oxygen vacancy near the a-SiO2/β-Ga2O3(010) interface, within a-SiO2, 3.1 Å beyond interface 1, first shell of 2 Si
functional: HSE06
remark: one site in one model; a metastable level; a nearby site is lower; a lower state of another sort isn't counted; this method missed its lab check
trap energy ET − EV for the +1/0 transition, with respect to the a-SiO2 valence band: 1.53 eV
E_CBM(a-SiO2) − ε(+1/0): 5.94 eV

Sb on Si's site near the interface of SiO2 on Si(001) (model 3), within a-SiO2, 1.2 Å beyond interface 2, first shell of 4 O
functional: HSE06
remark: one site in one model; includes a wider rearrangement of the stack; not converged with the cell's size; this method missed its lab check
trap energy ET − EV for the 0/-1 transition, with respect to the a-SiO2 valence band: 4.89 eV
E_CBM(a-SiO2) − ε(0/-1): 2.58 eV

N vacancy near the interface of SiO2 on Si3N4 (model 2), within a-Si3N4, 6.3 Å beyond interface 2, first shell of 3 Si
functional: HSE06
remark: one site in one model; this method missed its lab check
trap energy ET − EV for the +1/0 transition, with respect to the a-SiO2 valence band: 4.13 eV
E_CBM(a-SiO2) − ε(+1/0): 3.35 eV
trap energy ET − EV for the 0/-1 transition, with respect to the a-Si3N4 valence band: 2.61 eV
E_CBM(a-Si3N4) − ε(0/-1): 1.83 eV
trap energy ET − EV for the 0/-1 transition, with respect to the a-SiO2 valence band: 5.22 eV
E_CBM(a-SiO2) − ε(0/-1): 2.25 eV

near-interface V_Si at SiO2/4H-SiC(11-20), 6.8 Å inside the 4H-SiC as measured from interface 1, site with 4 bonds to C
functional: HSE06
remark: one site in one model; this method missed its lab check
trap energy ET − EV for the -2/-3 transition, with respect to the a-SiO2 valence band: 5.24 eV
E_CBM(a-SiO2) − ε(-2/-3): 2.23 eV

N vacancy near the interface of SiO2 on the polar faces of Al0.25Ga0.75N, in Al0.25Ga0.75N, 3.2 Å from interface 2 (Al0.25Ga0.75N (000-1), N face, against SiO2), 2 Al + 2 Ga neighbours
functional: HSE06
remark: one site in one model; includes a wider rearrangement of the stack; not converged with the cell's size; this method missed its lab check
trap energy ET − EV for the +1/0 transition, with respect to the a-SiO2 valence band: 4.54 eV
E_CBM(a-SiO2) − ε(+1/0): 2.93 eV
ε(0/-1) − E_VBM, Al0.25Ga0.75N: 3.64 eV
trap level (0/-1) below EC of Al0.25Ga0.75N: 0.08 eV
trap energy ET − EV for the 0/-1 transition, with respect to the a-SiO2 valence band: 4.56 eV
E_CBM(a-SiO2) − ε(0/-1): 2.91 eV